1. alpha-Al2O3 (R-3c), interstitial Al, charge +2, spin 1/2, about C3 symmetry, nucleus: Al with 3 O at 1.77 Å and 1 Al at 2.25 Å, with the most spin: PBEsol on HSE06 geometries (remark: this charge is never the stable one) quadrupole coupling eQVzz/h of ²⁷Al -15.3 MHz, net spin on the atom (in its Voronoi cell) 0.314 electrons